Computed values

Within r²SCAN, orthorhombic Y2Fe5B4 [No. 69] is found to have a formation energy of -0.30 eV/atom.
orthorhombic Co2AsP [No. 26] was studied in r²SCAN, where its formation energy equals -0.32 eV/atom.
Within r²SCAN, BaV6S8 [R-3] is found to have a formation energy of -1.34 eV/atom.
Within r²SCAN, Hf2FeIr2CuGa2 [P-4m2] is found to have a formation energy of -0.57 eV/atom.
monoclinic KOsCl6 [No. 15] was studied in r2SCAN+rVV10, where its formation energy equals -1.14 eV/atom.
Within r2SCAN+U, Ca2CrNbO6 [I4/m] is found to have a formation energy of -3.10 eV/atom.
monoclinic CsTl2CrCl6 [No. 14] was studied in r2SCAN+U+rVV10, where its formation energy equals -1.50 eV/atom.
Within r²SCAN, Ca2RuGa3 [P63/mmc] is found to have a formation energy of -0.52 eV/atom.
CrMnP [P-62m] was studied in r²SCAN, where its formation energy equals -0.49 eV/atom.
rhombohedral Sc4PtCu2Ag [No. 166] was studied in r²SCAN, where its formation energy equals -0.55 eV/atom.
Within r2SCAN+U, tetragonal BaErMn2O5 [No. 129] is found to have a formation energy of -2.85 eV/atom.
Within r²SCAN, orthorhombic VMnGa5 [No. 65] is found to have a formation energy of -0.21 eV/atom.